First-principles data

compound & space group & case & method & remark & result & observed \\
\hline
Ti2Co8NiGa & P3m1 & - & r2SCAN & doubtful & net magnetization 0.90 Bohr magnetons per atom & - \\
dichlorodifluoromethane (CCl$_2$F$_2$) & Fdd2, no. 43 & at p = 4 GPa & HSE06+BSE & doubtful: the result may have an error that comes from the set-up or the analysis & optical gap (lowest bright exciton) 5.301 eV & - \\
Co2PtNiSi4 & Amm2 & - & PET-OMat-S (machine-learned potential) & - & volume 12.3 A^3/atom & - \\
Co4 Pt1 Ti5 & P4/mmm, no. 123 & - & SevenNet-l3i5 (machine-learned potential) & - & elastic modulus C$_{44}$ 38.69 GPa; Hill-averaged Poisson ratio 0.411; polycrystalline longitudinal elastic wave velocity v$_l$ 4.886 km/s; isotropic aggregate V$_S$ 1.902 km/s; Debye temperature derived from elastic moduli 268.4 K & - \\
indium vanadate (InVO$_4$) & I4$_1$/a, no. 88 & - & rMS-RPBEl & - & m$_e$* 1.06 mₑ & - \\
C4H12CdI2N4O4 & Fdd2 & - & DD-r2SCANH & - & calculated energy gap 6.54 eV & - \\
In2CoNiSn2 & R3m & - & MACE-MPA-0 (machine-learned potential) & - & modulus of rigidity (Hill average) 40.00 GPa; VRH-averaged elastic modulus E 102.7 GPa; elastic modulus C$_{11}$ 131.5 GPa; elastic modulus C$_{12}$ 52.54 GPa; elastic modulus C$_{13}$ 53.09 GPa; elastic modulus C$_{33}$ 131.1 GPa & - \\
lanthanum copper oxysulfide (LaCuOS) & P4/nmm, no. 129 & - & HSE06 & - & m$_e$* 0.54 mₑ & - \\
Cu1 Ru5 W2 & Amm2, no. 38 & - & r2SCAN & - & volume 13.8 A^3/atom & - \\
Mg3Zn2S2Te3 & Imm2 & - & TASK & - & calculated energy gap 2.77 eV & - \\
Al5 Ir4 & P$\bar{1}$, no. 2 & - & LDA & - & DOS within ~0.2 eV of E$_F$ 0.225 states/eV per atom & - \\
Pd1 Rh1 V6 & Pm$\bar{3}$, no. 200 & - & r2SCAN & - & a-axis length 4.762 Å; mass per unit volume 7.917 g/cm³; average nearest-neighbour interatomic distance 2.437 Å & - \\
Au6 Ge1 In2 & C2/m, no. 12 & - & SevenNet-l3i5 (machine-learned potential) & - & enthalpy of formation -0.08 eV atom⁻¹ & - \\
Hf1 Nb1 Pb2 Se6 & P4/mmm, no. 123 & - & PBEsol & - & volume 26.3 A^3/atom & - \\
rosiaite-type nickel antimonate & P$\bar{3}$1m, no. 162 & - & PBEsol & - & enthalpy of formation -1.26 eV atom⁻¹ & - \\
Cd7 S1 Te6 & I$\bar{4}$m2, no. 119 & lattice fixed to that of Hg$_7$STe$_6$ & PBEsol+D3 & - & m$_e$* 0.05 mₑ & - \\
CuGaSnSe4 & I-4 & -2% biaxial strain in the (001) plane & PBEsol & - & volume 23.8 A^3/atom & - \\
LiBi & P63/mmc & - & TPSS & - & mean Fermi velocity ⟨v$_F$⟩ 6.335 10⁵ m/s; structural energy difference relative to the P4/mmm form 186.3 meV/atom & - \\
Al3 As5 B1 In1 & R3m, no. 160 & - & PBEsol & - & wavenumber of the lowest-lying optical phonon at the Brillouin zone centre (negative if imaginary) 36.93 cm⁻¹ & - \\
C$_{12}$H$_4$N$_2$O$_2$ & P$\bar{1}$, no. 2 & - & rVV10 & - & enthalpy of formation 0.03 eV atom⁻¹ & - \\
TiWAl10 & P312 & +1.5% biaxial strain in the (0001) plane & r2SCAN & doubtful & max. atomic spin moment m$_s$ 0.750 Bohr magnetons; strain energy 5.533 meV/atom; avg. in-plane stress (+ = tension) 3.626 GPa & - \\
Co1 Rh1 Ta1 Zn1 & F$\bar{4}$3m, no. 216 & under biaxial strain of +3.6% in the (110) plane, other dimensions fixed & PET-OMat-S (machine-learned potential) & - & strain energy 45.83 meV/atom; avg. in-plane stress (+ = tension) 13.29 GPa & - \\
C$_{10}$H$_{14}$O$_4$Pt & P$\bar{1}$, no. 2 & at p = 3 GPa & rVV10 & - & m$_e$* 1.96 mₑ & - \\
Al1 Fe1 Ga1 Sc4 Zn1 & R3m, no. 160 & - & PBEsol & - & calculated energy gap 0.00 eV & - \\
Al2 Bi1 Lu1 O6 & P4/mmm, no. 123 & - & PBEsol & - & wavenumber of the lowest-lying optical phonon at the Brillouin zone centre (negative if imaginary) -247.8 cm⁻¹; relative permittivity ε$_r$ (electronic contribution, averaged over directions) 6.078; directionally averaged long-wavelength refractive index 2.465; optical birefringence (extraordinary minus ordinary) -0.048 & - \\
Al1 Co1 Pt1 Ta1 & F$\bar{4}$3m, no. 216 & - & WC & - & DOS within ~0.2 eV of E$_F$ 0.856 states/eV per atom; mean Fermi velocity ⟨v$_F$⟩ 2.576 10⁵ m/s; spin polarisation near the Fermi level -49.73 %; max. atomic spin moment m$_s$ 1.122 Bohr magnetons & - \\
C1 Mg1 Ti3 & Pm$\bar{3}$m, no. 221 & - & PBEsol & - & wavenumber of the lowest-lying optical phonon at the Brillouin zone centre (negative if imaginary) 216.2 cm⁻¹; reflectance R at λ = 589 nm 51.21 %; real refractive index (589 nm) 2.759; k (589 nm) 2.914; real refractive index (193 nm) 1.517; k (193 nm) 2.258 & - \\
La3 Pb4 & Immm, no. 71 & - & r2SCAN+rVV10+SOC & doubtful: it includes the strain energy of another functional's geometry & enthalpy of formation -0.68 eV atom⁻¹ & La3 Pb4 (phase not stated): formation enthalpy = -448.1 kJ/mol (direct isoperibol calorimetry) \\
K2Fe2AlGaH12 & C2 & -1.5% biaxial strain in the (001) plane & HSE06 & - & calculated E$_g$^dir 3.553 eV & - \\
Ca1 Cu6 Gd1 La1 & P6$_3$/mmc, no. 194 & - & r2SCAN & - & net magnetization 0.85 Bohr magnetons per atom & - \\
Mg1 O5 V2 & Cmcm, no. 63 & strained +3.38% in shear between [001] and [100] & B3PW91 & - & calculated energy gap 3.50 eV & - \\
C2H4N2S2 & P21/c & - & LDA & doubtful & hole effective mass m$_h$* harmonically averaged over directions 2.553 mₑ & - \\